With transition-state theory on optB88-vdW//r²SCAN+rVV10, we obtain for the reaction N-H* + RuO4 → N-RuO3(OH)* on (101)-oriented α-cristobalite SiO2 capped with 4.9 NH2 per nm² of surface (surface cell area 1.63 nm², p = 10 Pa) (remark: r2SCAN+rVV10 missed its lab check on sticking probabilities; the slab has a lower form; the surface is metastable, as it has a lower form) an Arrhenius activation energy of the surface reaction starting from the adsorbed state at 250 °C of 1.27 eV, a base-10 logarithm of the unimolecular rate constant from the adsorbed state in s⁻¹ at 250 °C of 0.1, a common logarithm of the rate coefficient for the reverse process (per second) at 250 °C of 9.1 and a log10 of forward reaction events per site per second at 250 °C, disregarding the reverse reaction of -7.6.
Calculations on the reaction [C6H4N3]* + MoO2Cl2 → Cl* + [C6H4N3]MoO2Cl at a full inhibitor layer of benzotriazole (bound by benzotriazole + NH2* → C6H4N3* + NH3; 3.4 per nm²) on a-Si3N4 with 4.3 NH2/nm² and 4.3 NH/nm² (surface cell area 1.16 nm², p = 10 Pa) with transition-state theory on rev-vdW-DF2//r²SCAN+rVV10 (remark: not checked against measurements; an unconfirmed saddle; its edge-sharing tetrahedra may be unusually reactive; one patch of a glass that a learned potential made; the slab has a lower form; with estimated vibrations) yield an Arrhenius activation energy of the surface reaction starting from the adsorbed state at 400 °C of 1.50 eV, a base-10 logarithm of the unimolecular rate constant from the adsorbed state in s⁻¹ at 400 °C of 2.0, a common logarithm of the rate coefficient for the reverse process (per second) at 400 °C of 9.7 and a log10 of the reaction probability per surface collision at 400 °C of -11.4.